Calculated properties

Calculations on monoclinic As1 Ga1 In3 N2 Sb1 (space group Cm) with r2SCAN (remark: doubtful: the cell and its end members may not have kept one structure) yield an energy of mixing from In3GaAs3Sb and In3GaN3Sb in the Cm structure of -7.376 meV/atom. With HSE06, we obtain for monoclinic As2 Ga1 In3 N1 Sb1 (space group Cm) (remark: doubtful: it includes the strain energy of another functional's geometry) an energy of mixing from In3GaAs3Sb and In3GaN3Sb in the Cm structure of 144.9 meV/atom.